Formula  Space group  Case  Theory  Remark  Result
the gas-phase dissociative electron attachment e⁻ + AlH2Me → AlHMe + H⁻  -  -  B2GP-PLYP-D3(BJ)//ωB97X-D3(BJ)  not checked against measurements  thermochemical threshold at 0 K 3.02 eV
cuprite Cu2O  -  B on Cu's site  G₀W₀@r2SCAN + r2SCAN relaxation energies  spin-orbit coupling matters here, and is left out; the carriers probably lie mostly on the host's atoms; not converged with the cell's size; not checked against measurements  trap level Et − Ev (2+/1+) -0.05 eV; trap level Et − Ev (1+/0) 0.59 eV
H/4H-SiC(0001) with bilayer steps  -  band of the C-H stretch of CH bonded to three Si (one mode per cell) at the reacting site before the step H* + H* → H2(g) (at an atom of a step's edge and the lower terrace's nearest (C-H and Si-H); with very narrow terraces), lateral cell size 2.6 nm²  rev-vdW-DF2  -  harmonic wavenumber 2925 cm-1
the gas-phase silylation Mo((CH3)3CN)2(N(CH3)2)2 + Si2H6 → Mo((CH3)3CN)2(N(CH3)2)(SiH3) + SiH3N(CH3)2  -  -  transition-state theory with Eckart tunneling on ωB97M-V//ωB97X-D3(BJ)  not checked against measurements  log₁₀[k∞(100 °C)/(cm³ molec⁻¹ s⁻¹)] -27.7; log₁₀[k∞(200 °C)/(cm³ molec⁻¹ s⁻¹)] -25.5; log₁₀[k∞(300 °C)/(cm³ molec⁻¹ s⁻¹)] -24.0; log₁₀[k∞(400 °C)/(cm³ molec⁻¹ s⁻¹)] -22.9
cubic Rh  Fm-3m  C interstitial at the 1/2⟨110⟩ edge dislocation, Burgers vector b = 1/2⟨110⟩, ξ = ⟨112⟩, glide on (111), linear defect density of 1 per 9.3 Å  GGA-PBEsol  -  C nearest-neighbour distance in bulk 1.99 Å; Löwdin charge of C in the bulk -0.59 e
Al(Me-amd)(CH3)2 adsorbed on Ru(0001)  -  Me-amd: N,N'-dimethylacetamidinate  detailed balance with unit sticking on optB88-vdW//rev-vdW-DF2  the same calculation in rev-vdW-DF2 missed its lab check on binding energies; a bond is so stretched that an adsorbate may be little more than its pieces; some starts fell apart, so it may be short-lived  log10 of the rate constant for desorption in s⁻¹ at 200 °C -4.4; log10 of the rate constant for desorption in s⁻¹ at 300 °C 0.2; log10 of the rate constant for desorption in s⁻¹ at 400 °C 3.4
α-quartz SiO2  P3_221  H-C pair (H(i)–C(Si)), charge +1, C1 symmetry, local vibrational mode: the 2nd highest of 6  RPBE at r2SCAN's lattice  its lab check passed, but had no case like this  harmonic wavenumber 1482 cm-1
AlN  -  vacancy-Y pair (V(Al)–Y(Al)), N↑ − N↓ equivalent to 2 μB at q = -1 and 1 μB at q = -2, higher-lying local minimum at q = -2  HISS  from an extrapolated curve; such barriers missed their lab check, and real ones can be far lower  classical activation energy for electron capture at charge -1, from the CC diagram 2.28 eV; classical barrier to hole trapping by the defect in charge state -2, from configuration-coordinate curves 1.28 eV
interstitial Al in amorphous Y2Si2O7  -  EF at midgap  r2SCAN meta-GGA  not checked against measurements; a learned potential made the glass  stable charge state q 3 e
pristine α-Al2O3(0001)  -  etch step Br2(g) → Br (on 1 Al) + Br (on 1 O) (Br2 breaking its Br-Br bond), periodic slab with a lateral area of 1.37 nm²  r2SCAN+rVV10  -  E_HOMO (slab, before reaction, vs. vacuum) -6.70 eV; vacuum-referenced lowest unoccupied eigenvalue of the slab prior to the step -1.34 eV; change in outward dipole moment per cell from the initial surface to the adsorbed products -0.68 e Å
gas-phase reaction WF5(OtBu) → WF5 + OtBu  -  -  CCSD(T)//PBE0-D3(BJ)  not checked against measurements  bond dissociation energy at 298 K (as an enthalpy) 412.2 kJ/mol
bixbyite In2O3  -  F-F pair (F(i)–F(i)), charge -1, spin 1/2, about C1 symmetry, nucleus: In with 6 O at 2.11 to 2.24 Å, 4.64 Å from the atom with the most spin  HSE06 hybrid DFT  -  spin-up minus spin-down electron count in the atom's Voronoi cell 0.000 electrons; PAW-sphere s spin population of the atom -0.001 electrons; d-orbital spin population in the atom's PAW sphere 0.001 electrons